Formula, Case, Functional, Remark, Result
"CF₄ adsorbed on H-terminated Si(110), with one H on each top Si atom", "coverage 0.80 per nm², intact", r²SCAN+rVV10, -, sum of the net atomic Bader charges over the adsorbate -0.02 e; vacuum-level change caused by the adsorbate -0.02 eV
MoO(NH₃)Cl₂/β-Mo₂N(001) (mixed Mo/N termination), -, rev-vdW-DF2, "some starts fell apart, so it may be short-lived", Bader net charge Q_ads -0.99 e; adsorption-induced work function change at a coverage of one adsorbate per 1.08 nm² -0.58 eV; highest harmonic vibrational frequency of the adsorbate 3473 cm^-1
cyclo-C(CHCH₃)CHCHCHCHCH adsorbed on Ru(0001), -, rev-vdW-DF2, -, Bader net charge Q_ads -0.46 e; adsorption-induced work function change at a coverage of one adsorbate per 1.02 nm² -1.14 eV; highest harmonic vibrational frequency of the adsorbate 3072 cm^-1
"SiH₂SiH₂ adsorbate on NbSi₂(101̄2), Si-terminated", -, rev-vdW-DF2, an adsorbate has partly split, Bader net charge Q_ads -0.36 e; adsorption-induced work function change at a coverage of one adsorbate per 1.53 nm² -0.17 eV; highest harmonic vibrational frequency of the adsorbate 2114 cm^-1